{"compound": "RaCa2Sb2", "space_group": "P-3m1", "system": "(10-11) surface, 11.9 Å film", "method": "HISS+SOC", "remark": "doubtful: it includes the strain energy of another functional's geometry", "surface energy [J/m²]": 0.4}
{"compound": "Ag1 Cu2 Sn4", "system": "film with its surfaces parallel to the (10-11) planes, ~7 Å thick, indexed on the ordered crystal's axes", "method": "HSE", "density of states within about 0.2 eV of the Fermi level [states/eV per atom]": 0.314}
{"compound": "La6Co2Pd", "space_group": "P-31m", "system": "(11-20) surface, 7.0 Å film", "method": "HSE", "remark": "doubtful: it includes the strain energy of another functional's geometry", "surface energy [J/m²]": 0.8}
{"compound": "hexagonal Ca1 P1", "space_group": "P-62m, hexagonal", "system": "Pb_{P} (site 1 of 2), 1 in every 18 substituted", "method": "r²SCAN", "lattice constant a [Å]": 7.692, "lattice constant c [Å]": 5.784, "mean distance from the doped site to its nearest neighbour [Å]": 2.593, "change in volume per atom [%]": 2.481}